Calculated properties

We ran r2SCAN on an O atom (bonded to 1 In and 3 Zn; 3.34 Å from the defect) at interstitial H (charge +1; as a hydroxyl; nearest metals In at 2.6 Å, In at 2.7 Å, In at 2.8 Å, Ga at 2.8 Å and In at 2.9 Å) in a-InGaZnO (In:Ga:Zn = 3:1:2) (remark: not checked against measurements; a learned potential made the glass; without the cell's charged background, about 0.2 eV higher per unit of positive charge; with the core hole its sign may differ) and found that its initial-state O 1s binding energy relative to the average for oxygen in the defect-free film is 0.39 eV and its initial-state ΔBE(O 1s) vs. the same atom without the defect is 0.04 eV.
When an O atom (neighbours Ga at 1.85 Å (which has 4 O), Ga at 1.86 Å (4 O), Zn at 2.22 Å (4 O), Zn at 2.24 Å (4 O); 2.52 Å from the defect) at an O vacancy holding one H (charge +1; as H on metal; the missing O was bonded to 1 Ga and 3 Zn; nearest metals Ga at 1.7 Å, Zn at 2.1 Å, Zn at 2.1 Å, Zn at 2.3 Å and Ga at 3.0 Å) in a-InGaZnO (In:Ga:Zn = 1:3:2) is calculated with r2SCAN (remark: not checked against measurements; a learned potential made the glass; without the cell's charged background, about 0.2 eV higher per unit of positive charge; with the core hole its sign may differ), the initial-state O 1s binding energy relative to the average for oxygen in the defect-free film is 0.63 eV and the initial-state ΔBE(O 1s) vs. the same atom without the defect is 0.58 eV.
We ran r2SCAN on an O atom (bonded to 1 In and 2 Ga; to 3 Ga without the defect; 2.80 Å from the defect) at interstitial H (charge -1; as H on metal; nearest metals Ga at 1.5 Å, Ga at 2.2 Å, Ga at 2.8 Å, Ga at 3.1 Å and Ga at 3.7 Å) in amorphous indium gallium oxide with an atomic In:Ga ratio of 1:2 (remark: not checked against measurements; a learned potential made the glass; usually not the lowest form at this charge; includes a lasting rearrangement of the glass; without the cell's charged background, about 0.2 eV higher per unit of positive charge; with the core hole its sign may differ) and found that its initial-state O 1s binding energy relative to the average for oxygen in the defect-free film is -0.64 eV and its initial-state ΔBE(O 1s) vs. the same atom without the defect is -0.18 eV.
When an O atom (bonded to 1 Ga and 3 Zn; 3.25 Å from the defect) at interstitial H (charge +1; as a hydroxyl; nearest metals Zn at 2.3 Å, In at 2.3 Å, Zn at 2.4 Å, Ga at 2.7 Å and Zn at 3.0 Å) in amorphous In-Ga-Zn oxide (In:Ga:Zn = 2:1:3) is calculated with r2SCAN (remark: not checked against measurements; a learned potential made the glass; without the cell's charged background, about 0.2 eV higher per unit of positive charge; with the core hole its sign may differ), the initial-state O 1s binding energy relative to the average for oxygen in the defect-free film is 0.14 eV and the initial-state ΔBE(O 1s) vs. the same atom without the defect is 0.41 eV.
When an O atom (bonded to 2 In and 2 Zn; 2.98 Å from the defect) at interstitial H (charge -1; as H on metal; nearest metals In at 1.9 Å, Zn at 2.1 Å, Ga at 2.1 Å, Zn at 2.3 Å and In at 3.1 Å) in InGaZnO4 in the amorphous phase is calculated with r2SCAN (remark: not checked against measurements; a learned potential made the glass; usually not the lowest form at this charge; without the cell's charged background, about 0.2 eV higher per unit of positive charge; with the core hole its sign may differ), the initial-state O 1s binding energy relative to the average for oxygen in the defect-free film is 0.22 eV and the initial-state ΔBE(O 1s) vs. the same atom without the defect is -0.14 eV.
We ran r2SCAN on an O atom (bonded to 3 Zn; 3.12 Å from the defect) at an O vacancy holding one H (charge +1; as H on metal; the missing O was bonded to 2 Ga and 2 Zn; nearest metals Ga at 1.9 Å, Zn at 2.1 Å, Zn at 2.5 Å, Ga at 3.0 Å and Zn at 3.1 Å) in a-InGaZnO (In:Ga:Zn = 1:3:6) (remark: not checked against measurements; a learned potential made the glass; without the cell's charged background, about 0.2 eV higher per unit of positive charge; with the core hole its sign may differ) and found that its initial-state O 1s binding energy relative to the average for oxygen in the defect-free film is -0.89 eV and its initial-state ΔBE(O 1s) vs. the same atom without the defect is -0.03 eV.
When an O atom (bonded to 3 Ga; 3.80 Å from the defect) at an O vacancy (charge 0; the missing O was bonded to 3 Ga; nearest metals Ga at 1.2 Å, Ga at 1.9 Å, Ga at 2.5 Å, Ga at 3.3 Å and Ga at 3.4 Å) in Ga2O3 in the amorphous phase is calculated with r2SCAN (remark: not checked against measurements; a learned potential made the glass; includes a lasting rearrangement of the glass; with the core hole its sign may differ), the initial-state O 1s binding energy relative to the average for oxygen in the defect-free film is 0.32 eV and the initial-state ΔBE(O 1s) vs. the same atom without the defect is 0.14 eV.
We ran r2SCAN on an O atom (bonded to 3 In and 1 Zn; 2.68 Å from the defect) at interstitial H (charge -1; as a hydroxyl; nearest metals In at 2.6 Å, In at 2.6 Å, Zn at 2.7 Å, In at 2.7 Å and Zn at 2.7 Å) in amorphous indium zinc oxide with an atomic In:Zn ratio of 1:1 (remark: not checked against measurements; a learned potential made the glass; the structure isn't a minimum in HSE06; it may ionize in a larger cell; metals trap two of the electrons, and in HSE06 such forms are almost never as stable as charge +1; includes a lasting rearrangement of the glass; without the cell's charged background, about 0.2 eV higher per unit of positive charge; with the core hole its sign may differ) and found that its initial-state O 1s binding energy relative to the average for oxygen in the defect-free film is -0.31 eV and its initial-state ΔBE(O 1s) vs. the same atom without the defect is -0.04 eV.